First-principles data

| crystal | space group | system | functional | remark | result | experiment |
|---|---|---|---|---|---|---|
| AlPt5 | C2/m, monoclinic | - | r2SCAN+SOC | - | electronic density of states near the Fermi level (within about 0.4 eV) 0.714 states/eV per atom | - |
| YZnGa5 | P4/mmm | neutral Y interstitial, 28-atom cell | BEEF-vdW | - | electronic density of states near the Fermi level (within about 0.4 eV) 0.346 states/eV per atom | - |
| Mn3WO6 | R-3 | neutral Mn vacancy, 40-atom cell, from the pure elements | r2SCAN | not the ground state; doubtful | formation enthalpy 2.22 eV | - |
| chalcopyrite copper aluminum disulfide | - | Sb substituting for Al (Sb_Al), 1 out of 8 | r2SCAN+D3(BJ)-ATM | - | substitution energy E_sub 4.00 eV | - |
| Ca3MnGa3Ge2 | - | (10-10) film, about 12 Å thick (on the ordered crystal's own axes), with Y for the outermost Ca | HSE06 | - | electronic density of states near the Fermi level (within about 0.2 eV) 0.239 states/eV per atom; spin polarization around the Fermi energy -22.54 %; maximum spin magnetic moment on a single atom 4.119 μ_B | - |
| NbTaSr3O8 | R3m, rhombohedral | - | mBEEF | - | atomic volume 16.1 Å³ per atom | - |
| NaTl2MnCl6 | I4/m | neutral Cl vacancy (next to 1 Mn), 30-atom cell | LDA | - | calculated HOMO-LUMO energy gap ΔEHL 0.000 eV | - |
| ordered Ta0.8125Nb0.1875 | Amm2, orthorhombic | neutral Ta vacancy (V_Ta) (site 3 of 7), simulation box of 32 atoms | r2SCAN | doubtful | electronic density of states near the Fermi level (within about 0.4 eV) 1.156 states/eV per atom | - |
| A15 iron | Pm-3n, cubic | (0 0 1) slab, 9.4 Å thick film | r2SCAN | - | surface energy per unit area 2.41 J/m² | Fe (Im-3m): mean surface energy = 1.95 J/m² |
| Sc4Y2Ge3O2 | I4/mmm, tetragonal | - | r2SCAN+D3(BJ)-ATM | - | electronic density of states near the Fermi level (within about 0.4 eV) 0.491 states/eV per atom | - |
| MgB4 (magnesium tetraboride) | Pnma, orthorhombic | N substituting for B (N_B) (4-fold site), 1 out of 32 | HSE06 | - | calculated widest DOS gap near the Fermi level EF 0.815 eV; calculated HOMO-LUMO energy gap ΔEHL 0.815 eV | - |
| Ga5IrZr | P4/mmm, tetragonal | Ge substituting for Ga (Ge_Ga) (12-fold site), 1 out of 20 | HSE06 | - | substitution energy E_sub 0.64 eV | - |
| FeSnMgF6 | C2, monoclinic | (1 0 0) slab, 7.9 Å thick film | r2SCAN | - | electron affinity 2.79 eV | - |
| B2 CdTm | - | In substituting for Cd (In_Cd), 1 out of 16 | PBEsol | - | electronic density of states near the Fermi level (within about 0.4 eV) 3.806 states/eV per atom; spin polarization around the Fermi energy -83.93 %; cell spin magnetic moment 20.6 μ_B; maximum spin magnetic moment on a single atom 1.294 μ_B | - |
| Ni4La2GeSb3 | P-4m2, tetragonal | - | r2SCAN | - | lattice parameter along the a axis 4.404 Å; unit cell dimension c 10.01 Å | - |
| Sn3GeSi8 | P3m1, trigonal | neutral Sn vacancy (V_Sn) (next to 3 Ge and 1 Sn), simulation box of 48 atoms | LDA | doubtful | cell spin magnetic moment 0.224 μ_B; maximum spin magnetic moment on a single atom 0.032 μ_B | - |